Computed values

[DFT (r2SCAN)] Ba2Ge2Bi (P21/m): formation energy from the elements = -0.79 eV/atom
[r2SCAN+rVV10] cobalt oxyhydroxide (CoO(OH)) (Pmn21): formation energy from the elements = -1.29 eV/atom
[DFT (r2SCAN)] GaAsSe (Pnma): formation energy from the elements = -0.48 eV/atom
[DFT (r2SCAN)] Ca2La3Ge5 (P21/c): formation energy from the elements = -0.80 eV/atom
[DFT (r2SCAN)] zinc pyroarsenate (Zn2As2O7) (C2/m): formation energy from the elements = -1.47 eV/atom
[r2SCAN+rVV10] Pr2B4O8ICl (P1): formation energy from the elements = -2.83 eV/atom
[r2SCAN+U+rVV10] HoCoFeCl7 (P-1): formation energy from the elements = -1.72 eV/atom
[DFT (r2SCAN)] In4WO5 (P21/c): formation energy from the elements = -1.52 eV/atom
[DFT (r2SCAN)] Ag2ZnRuO4 (Pmma): formation energy from the elements = -0.91 eV/atom
[DFT (r2SCAN)] V3In2Sn5 (Cmce): formation energy from the elements = -0.02 eV/atom
[r2SCANh] yttrium zirconate (Y2Zr2O7) (P-1): formation energy from the elements = -3.82 eV/atom [experiment: Y2Zr2O7 (Fm-3m): formation enthalpy = -3.8838 eV/atom (298 K)]
[DFT (r2SCAN)] CrRuAl3 (I4mm): formation energy from the elements = -0.46 eV/atom
[DFT (r2SCAN)] BaFe2GeSe6 (C2/c): formation energy from the elements = -0.74 eV/atom
[r2SCAN+U] AgFeF5 (C2/c): formation energy from the elements = -2.06 eV/atom
[DFT (r2SCAN)] Sr2MnOS3 (P21): formation energy from the elements = -1.99 eV/atom
[DFT (r2SCAN)] antiperovskite Fe3PdN: formation energy from the elements = -0.15 eV/atom